Calculated properties

Within BLYP, AlBN$_{2}$ in P-4m2 (+1.5% isotropic strain within the (110) plane) is found to have a strain energy per atom of 5.166 meV/atom and an average of the two in-plane principal stresses (tension taken as positive) of 6.567 GPa.
B$_{3}$N$_{2}$P in R32 was studied in TPSS, where its conduction-band effective mass equals 1.13 m0.
Within r2SCAN50, ordered Cd$_{0.625}$Hg$_{0.375}$S in P3m1 (-3% isotropic strain within the (0001) plane) is found to have a calculated energy band gap of 3.63 eV.
PF$_{3}$ (phosphorus trifluoride) in Ama2 (under an applied pressure of 1.5 GPa) was studied in DD-RSH-CAM, where its calculated smallest direct gap equals 10.83 eV.
Sn$_{6}$SiO$_{8}$ in F-43m was studied in MACE-MPA-0 (machine-learned potential), where its min. optical phonon freq. at Γ (imag. as negative) equals -46.63 1/cm.
Within PET-MAD-S 1.6 (machine-learned potential), Pb$_{2}$CuAs$_{3}$ in Cc (-1.5% isotropic strain within the (010) plane) is found to have a strain energy per atom of 3.334 meV/atom and an average of the two in-plane principal stresses (tension taken as positive) of -1.285 GPa.
Within rVV10, ordered SbSe$_{0.5}$S$_{1.5}$ in Cm is found to have a formation energy from the elements of -0.29 eV/atom.
Within PBEsol+DMFT, AlCuV$_{2}$ in I4/mmm is found to have a largest long-lived d-shell local moment in the paramagnetic state of 0.323 μB, a largest instantaneous d-shell moment m$_{inst}$ of 1.925 μB and a mass enhancement factor of 1.386.
Within DFT-LDA, FeNb$_{2}$ in P-3m1 (lattice parameters set to Nb$_{2}$Ru values) is found to have a density of electronic states g(E) within roughly 0.2 eV on either side of the Fermi level of 0.935 states/eV per atom and a largest local magnetic moment (spin contribution) of 0.000 μB.
Al$_{2}$W$_{3}$Ti$_{3}$C$_{4}$ in P-3m1 was studied in r2SCAN meta-GGA, where its density of electronic states g(E) within roughly 0.4 eV on either side of the Fermi level equals 0.412 states/eV per atom.
Within r2SCAN+D3(BJ), monoclinic ordered BiSbS0.5Se0.5Te2 in Cm, monoclinic is found to have a hole effective mass (harmonic mean over directions) of 0.237 m0, a max. Γ phonon freq. (computed cell) of 220.3 1/cm and a mixing energy relative to Sb$_{4}$SSeTe$_{4}$ and Bi$_{4}$SSeTe$_{4}$ in the Cm structure of -1.783 meV/atom.
Within DFT (PBEsol), AgY$_{2}$Ge in Amm2 is found to have a Hill-averaged Poisson ratio of 0.276, a speed of sound (longitudinal, polycrystalline) of 4.556 km s⁻¹, a transverse acoustic velocity v$_{T}$ in polycrystalline form of 2.534 km s⁻¹ and a θ$_{D}$ from elastic constants of 294.1 K.
Within r2SCAN meta-GGA, NiCo$_{7}$Ti$_{4}$ in P2/m (under an applied pressure of 10 GPa) is found to have a lattice parameter a of 4.590 Å, a lattice parameter b of 4.600 Å, a c-axis length of 6.497 Å, a mass density of 8.022 g/cm3, a mean nearest-neighbour (NN) spacing of 2.419 Å and a minimum first-shell distance around Ti of 2.680 Å.
ScIn$_{2}$YN$_{4}$ in Pm was studied in PET-OMAD-S (machine-learned potential), where its B$_{0}$ equals 126 GPa.
Pb$_{3}$Si$_{5}$ in Pmm2 was studied in DFT (PBEsol), where its transverse acoustic velocity v$_{T}$ in polycrystalline form equals 1.746 km s⁻¹ and its θ$_{D}$ from elastic constants equals 196.1 K.
SnCa$_{2}$Te$_{3}$ in Immm (under uniaxial strain of +1% in the [010] direction) was studied in DFT-LDA, where its cell volume per atom equals 30.9 Å^3/atom.